Simulation summary

compound & system & theory & remark & result \\
\hline
methylated amorphous SiO2 (a model of SiOCH), with 2.8 Si-CH3 and 1.4 OH per nm² & inhibitor layer of butylphosphonic acid (bound by BuPO3H2 + OH* → PC4H10O3* + H2O), 1.45 nm² cell & ωB97M-V//r2SCAN+rVV10 & r2SCAN+rVV10 missed its lab check on layers' densities and losses; another form might fill its gaps; one patch of a glass that a learned potential made; the slab may have a lower form & number of molecules per unit area at saturation (until sites run out or further molecules gain over 0.6 eV less than the first) 0.7 molecules per nm² \\
clean (100) surface of TiN & inhibitor layer of pyridine (bound by pyridine → C5H4N* + ½ H2), lateral cell area: 1.78 nm² & rev-vdW-DF2//r2SCAN+rVV10 & r2SCAN+rVV10 missed its lab check on layers' densities and losses; its electronic state is in doubt & number of molecules per unit area at saturation (until sites run out or further molecules gain over 0.5 eV less than the first) 4.5 molecules per nm² \\
clean W(110) & inhibitor layer of acetic acid (bound by AcOH → C2H3O2* + ½ H2), lateral cell area: 1.48 nm² & r2SCAN+rVV10 & this method missed its lab check on layers' densities and losses & number of molecules per unit area at saturation (until sites run out or further molecules gain over 1.6 eV less than the first) 7.4 molecules per nm² \\
non-crystalline HfO$_{2}$ with 6.7 surface OH groups per square nanometer & inhibitor layer of trimethoxy(phenyl)silane (bound by SiPh(OMe)3 + H* → SiC8H11O2* + CH4O), lateral cell area: 1.19 nm² & r2SCAN+rVV10 & this method missed its lab check on layers' densities and losses; one patch of a glass that a learned potential made; sensitive to the site & number of molecules per unit area at saturation (until sites run out or further molecules gain over 1.1 eV less than the first) 2.5 molecules per nm² \\
Cu$_{2}$O(100) with 5.6×10¹⁴ cm⁻² bridging OH (copper native oxide model) & inhibitor layer of trimethoxy(propyl)silane (bound by Si(nPr)(OMe)3 + H* → SiC5H13O2* + CH4O), lateral cell area: 1.43 nm² & rev-vdW-DF2//r2SCAN+rVV10 & r2SCAN+rVV10 missed its lab check on layers' densities and losses; this layer may not form & number of molecules per unit area at saturation (until sites run out or further molecules gain over 0.5 eV less than the first) 2.1 molecules per nm² \\
clean Cu(111) & inhibitor layer of aniline (bound by aniline → C6H6N* + ½ H2), lateral cell area: 1.48 nm² & rev-vdW-DF2//r2SCAN+rVV10 & r2SCAN+rVV10 missed its lab check on layers' densities and losses; the full layer is unfavourable at 200 °C and 100 Pa & number of molecules per unit area at saturation (until sites run out or further molecules gain over 0.5 eV less than the first) 5.4 molecules per nm² \\
clean Ru(0001) & inhibitor layer of C6H6 (bound by C6H6 → C6H6*), lateral cell area: 1.57 nm² & RPBE//r2SCAN+rVV10 & r2SCAN+rVV10 missed its lab check on layers' densities and losses & number of molecules per unit area at saturation (until sites run out or further molecules gain over 1.2 eV less than the first) 2.5 molecules per nm² \\
clean Mo(110) & inhibitor layer of butylphosphonic acid (bound by BuPO3H2 → PC4H10O3* + ½ H2), lateral cell area: 1.54 nm² & rev-vdW-DF2//r2SCAN+rVV10 & r2SCAN+rVV10 missed its lab check on layers' densities and losses; its electronic state is in doubt & number of molecules per unit area at saturation (until sites run out or further molecules gain over 2.0 eV less than the first) 5.2 molecules per nm² \\
non-crystalline Al$_{2}$O$_{3}$ with 7.2 surface OH groups per square nanometer & inhibitor layer of 1,3-diisopropylimidazol-2-ylidene (bound by IiPr → IiPr*), lateral cell area: 1.11 nm² & optB88-vdW//r2SCAN+rVV10 & r2SCAN+rVV10 missed its lab check on layers' densities and losses; one more molecule would fit; one patch of a glass that a learned potential made; the slab has a lower form & number of molecules per unit area at saturation (until sites run out or further molecules gain over 0.5 eV less than the first) 0.9 molecules per nm² \\
amorphous Si$_{3}$N$_{4}$ surface with 4.3 NH$_{2}$ nm⁻² and 4.3 NH nm⁻² & inhibitor layer of 1-octanethiol (bound by OctSH + NH2* → C8H17S* + NH3), lateral cell area: 1.16 nm² & optB88-vdW//r2SCAN+rVV10 & r2SCAN+rVV10 missed its lab check on layers' densities and losses; one patch of a glass that a learned potential made; the slab has a lower form; this layer may not form & number of molecules per unit area at saturation (until sites run out or further molecules gain over 0.6 eV less than the first) 3.4 molecules per nm² \\
Si(100)-2×1 fully covered by H–Si–Si–NH$_{2}$ dimers with the same orientation along the row & inhibitor layer of aniline (bound by aniline → C6H6N* + H*, opening a bond of the surface), lateral cell area: 1.18 nm² & optB88-vdW//r2SCAN+rVV10 & r2SCAN+rVV10 missed its lab check on layers' densities and losses; this layer may not form & number of molecules per unit area at saturation (until sites run out or further molecules gain over 0.5 eV less than the first) 2.5 molecules per nm² \\
amorphous MoO$_{3}$, OH coverage 4.1 nm⁻² (native MoOx model) & inhibitor layer of (dimethylamino)trimethylsilane (bound by SiMe3(NMe2) + H* → SiC3H9* + C2H7N), lateral cell area: 1.46 nm² & rev-vdW-DF2//r2SCAN+rVV10 & r2SCAN+rVV10 missed its lab check on layers' densities and losses; one patch of a glass that a learned potential made & number of molecules per unit area at saturation (until sites run out or further molecules gain over 0.6 eV less than the first) 2.7 molecules per nm² \\